Al8 Cu4 Mg1 [I4/mmm, no. 139] by r2SCAN meta-GGA → bare intraband plasma frequency ħω_p 5.14 eV, lowest bulk plasmon energy 15.75 eV, negative of the ratio of the real to the imaginary part of the permittivity at 633 nm 0.38, total solar absorptance of an opaque surface 24 %, luminous transmittance of a 10 nm thick film 8 %, hyperbolic spectral bandwidth Δ(ħω) 0.00 eV
N4 Ti3 Zr1 [Pm3̄m, no. 221] by r2SCAN meta-GGA → bare intraband plasma frequency ħω_p 7.57 eV, lowest bulk plasmon energy 2.70 eV, optical transparency window width ΔE above the plasmon 0.00 eV, negative of the ratio of the real to the imaginary part of the permittivity at 633 nm 4.1, total solar absorptance of an opaque surface 23 %, luminous transmittance of a 10 nm thick film 74 %
B1 Fe1 La1 [P4/nmm, no. 129] by r2SCAN+rVV10 → bare intraband plasma frequency ħω_p 2.12 eV, smallest principal Drude plasma energy ħω_p 0.64 eV, lowest bulk plasmon energy 11.16 eV, negative of the ratio of the real to the imaginary part of the permittivity at 633 nm 0.16, total solar absorptance of an opaque surface 45 %, luminous transmittance of a 10 nm thick film 29 %
Au1 In1 Pd1 Pt1 [F4̄3m, no. 216] by r2SCAN meta-GGA → bare intraband plasma frequency ħω_p 7.16 eV, negative of the ratio of the real to the imaginary part of the permittivity at 633 nm 0.64, total solar absorptance of an opaque surface 31 %, luminous transmittance of a 10 nm thick film 38 %, ⟨ε2^inter⟩ (800–2500 nm) 17
Ba2 Ga4 Ge3 Pd1 [P4̄m2, no. 115] by r2SCAN meta-GGA → bare intraband plasma frequency ħω_p 3.04 eV, smallest principal Drude plasma energy ħω_p 1.56 eV, lowest bulk plasmon energy 12.23 eV, total solar absorptance of an opaque surface 40 %, luminous transmittance of a 10 nm thick film 22 %, hyperbolic spectral bandwidth Δ(ħω) 0.00 eV
La5 Mg3 [P4/mmm, no. 123] by r2SCAN meta-GGA → bare intraband plasma frequency ħω_p 2.89 eV, smallest principal Drude plasma energy ħω_p 1.82 eV, lowest bulk plasmon energy 10.42 eV, negative of the ratio of the real to the imaginary part of the permittivity at 633 nm 0.43, total solar absorptance of an opaque surface 37 %, luminous transmittance of a 10 nm thick film 24 %
Al8 Ba1 Ca3 [P3m1, no. 156] by r2SCAN meta-GGA → bare intraband plasma frequency ħω_p 4.18 eV, smallest principal Drude plasma energy ħω_p 3.49 eV, lowest bulk plasmon energy 12.36 eV, negative of the ratio of the real to the imaginary part of the permittivity at 633 nm 0.28, total solar absorptance of an opaque surface 33 %, luminous transmittance of a 10 nm thick film 24 %
O1 Si10 Sr10 [Immm, no. 71] by r2SCAN meta-GGA → bare intraband plasma frequency ħω_p 1.65 eV, smallest principal Drude plasma energy ħω_p 1.02 eV, lowest bulk plasmon energy 12.46 eV, total solar absorptance of an opaque surface 64 %, luminous transmittance of a 10 nm thick film 41 %, hyperbolic spectral bandwidth Δ(ħω) 0.00 eV
Ag3 Mg1 Sc2 [P3̄m1, no. 164] by r2SCAN meta-GGA → bare intraband plasma frequency ħω_p 3.78 eV, lowest bulk plasmon energy 11.05 eV, negative of the ratio of the real to the imaginary part of the permittivity at 633 nm 0.50, total solar absorptance of an opaque surface 37 %, luminous transmittance of a 10 nm thick film 44 %, hyperbolic spectral bandwidth Δ(ħω) 0.00 eV
Zr4AgZn [P4/mmm] by r2SCAN meta-GGA → bare intraband plasma frequency ħω_p 3.31 eV, smallest principal Drude plasma energy ħω_p 2.89 eV, lowest bulk plasmon energy 13.66 eV, negative of the ratio of the real to the imaginary part of the permittivity at 633 nm 0.05, total solar absorptance of an opaque surface 41 %, luminous transmittance of a 10 nm thick film 19 %
Cs2 Sc1 Te3 [Cmcm, no. 63] by r2SCAN+rVV10 → bare intraband plasma frequency ħω_p 2.76 eV, smallest principal Drude plasma energy ħω_p 0.01 eV, lowest bulk plasmon energy 2.04 eV, onset of interband transitions 1.65 eV, optical transparency window width ΔE above the plasmon 0.00 eV, total solar absorptance of an opaque surface 69 %
LaSn [Cmcm] by r2SCAN meta-GGA → bare intraband plasma frequency ħω_p 2.88 eV, smallest principal Drude plasma energy ħω_p 1.53 eV, lowest bulk plasmon energy 12.60 eV, total solar absorptance of an opaque surface 54 %, luminous transmittance of a 10 nm thick film 31 %, hyperbolic spectral bandwidth Δ(ħω) 0.28 eV
Mg2 Pd3 Sc1 [Cmmm, no. 65] by r2SCAN meta-GGA → bare intraband plasma frequency ħω_p 5.25 eV, smallest principal Drude plasma energy ħω_p 4.13 eV, lowest bulk plasmon energy 9.11 eV, negative of the ratio of the real to the imaginary part of the permittivity at 633 nm 0.91, total solar absorptance of an opaque surface 32 %, luminous transmittance of a 10 nm thick film 43 %
La10Sb3Te3 [P-62m] by r2SCAN+rVV10 → bare intraband plasma frequency ħω_p 2.71 eV, smallest principal Drude plasma energy ħω_p 2.14 eV, lowest bulk plasmon energy 11.61 eV, negative of the ratio of the real to the imaginary part of the permittivity at 633 nm 0.18, total solar absorptance of an opaque surface 51 %, luminous transmittance of a 10 nm thick film 53 %
Mg3 Rh3 Sn1 [R3̄m, no. 166] by r2SCAN meta-GGA → bare intraband plasma frequency ħω_p 3.59 eV, smallest principal Drude plasma energy ħω_p 3.29 eV, lowest bulk plasmon energy 15.74 eV, negative of the ratio of the real to the imaginary part of the permittivity at 633 nm 0.11, total solar absorptance of an opaque surface 42 %, luminous transmittance of a 10 nm thick film 21 %
Ca1 Co4 P2 [P4₂/mnm, no. 136] by r2SCAN meta-GGA → bare intraband plasma frequency ħω_p 2.23 eV, smallest principal Drude plasma energy ħω_p 1.59 eV, lowest bulk plasmon energy 18.37 eV, negative of the ratio of the real to the imaginary part of the permittivity at 633 nm 0.17, total solar absorptance of an opaque surface 42 %, luminous transmittance of a 10 nm thick film 26 %